According to PBE0-D3(BJ)//ωB97X-D3(BJ), the gas-phase dissociative ionization e⁻ + AlH2(nBu) → AlH(nBu)⁺ + H + 2 e⁻ (remark: not checked against measurements) has a thermochemical threshold at 0 K of 9.39 eV.
At the PBE0-D3(BJ)//ωB97X-D3(BJ) level, the gas-phase dissociative electron attachment e⁻ + Si(tBu)F2 → SiF2 + tBu⁻ (remark: not checked against measurements) shows a thermochemical threshold at 0 K of 1.71 eV.